First-principles data

## SrHOBr in #186
PBEsol results
remark: without LO-TO splitting
highest optical phonon frequency at Γ: 3597 cm⁻¹

## TaNi5 in #12
PBEsol results
remark: without LO-TO splitting
highest optical phonon frequency at Γ: 268 cm⁻¹

## Ca2RuRhO6 in #12
PBEsol results
remark: without LO-TO splitting
highest optical phonon frequency at Γ: 667 cm⁻¹

## CuAsO2 in #2
rVV10 results
remark: without LO-TO splitting
highest optical phonon frequency at Γ: 700 cm⁻¹

## Hf5CN4 in #139
PBEsol results
remark: without LO-TO splitting
highest optical phonon frequency at Γ: 593 cm⁻¹

## RbKNaSb in #164
MACE-MPA-0 (machine-learned potential) results
remark: without LO-TO splitting
highest optical phonon frequency at Γ: 144 cm⁻¹

## NbRh2Al3 in #123
PBEsol results
remark: without LO-TO splitting
highest optical phonon frequency at Γ: 397 cm⁻¹

## Hf3Rh2PdAl3 in #189
PBEsol results
remark: without LO-TO splitting
highest optical phonon frequency at Γ: 334 cm⁻¹

## SrV3O8 in #12
SevenNet-l3i5 (machine-learned potential) results
remark: without LO-TO splitting
highest optical phonon frequency at Γ: 930 cm⁻¹

## Ta5Cu in #12
SevenNet-l3i5 (machine-learned potential) results
remark: doubtful: it relaxed to a cell whose proportions differ from the given one's by over 8%; without LO-TO splitting
highest optical phonon frequency at Γ: 170 cm⁻¹

## VNi3 in #59
PBEsol results
remark: without LO-TO splitting
highest optical phonon frequency at Γ: 296 cm⁻¹

## InAl2NAs2 in #8
PET-MAD-S 1.6 (machine-learned potential) results
remark: without LO-TO splitting
highest optical phonon frequency at Γ: 645 cm⁻¹

## Ti2Pd2AlSb in #122
PBEsol results
remark: without LO-TO splitting
highest optical phonon frequency at Γ: 318 cm⁻¹

## Mg4Pt5Al in #123
PBEsol results
remark: without LO-TO splitting
highest optical phonon frequency at Γ: 351 cm⁻¹

## Hf5NbRh4 in #123
MACE-MPA-0 (machine-learned potential) results
remark: without LO-TO splitting
highest optical phonon frequency at Γ: 217 cm⁻¹

## Rh2InP in Pmmn
PET-OMAD-S (machine-learned potential) results
remark: without LO-TO splitting
highest optical phonon frequency at Γ: 409 cm⁻¹

## YCu4As2 in #136
PET-OMAD-S (machine-learned potential) results
remark: without LO-TO splitting
highest optical phonon frequency at Γ: 236 cm⁻¹

## Y2Ni3 in #64
PET-OMat-S (machine-learned potential) results
remark: without LO-TO splitting
highest optical phonon frequency at Γ: 263 cm⁻¹

## PtAg2Cu4 in R3m
EAM (force field) results
remark: without LO-TO splitting
highest optical phonon frequency at Γ: 253 cm⁻¹

## Sc5AsSe4 in #71
PET-OMAD-S (machine-learned potential) results
remark: without LO-TO splitting
highest optical phonon frequency at Γ: 259 cm⁻¹

## Sc6Sb3AsSe2 in #12
PET-OMat-S (machine-learned potential) results
remark: without LO-TO splitting
highest optical phonon frequency at Γ: 230 cm⁻¹

## Sr6N2OF3 in #12
SevenNet-0 (machine-learned potential) results
remark: without LO-TO splitting
highest optical phonon frequency at Γ: 328 cm⁻¹

## Ba3Ag4Sn2 in #12
PET-OMat-S (machine-learned potential) results
remark: without LO-TO splitting
highest optical phonon frequency at Γ: 151 cm⁻¹

## CoAl5 in #164
EAM (force field) results
remark: without LO-TO splitting
highest optical phonon frequency at Γ: 306 cm⁻¹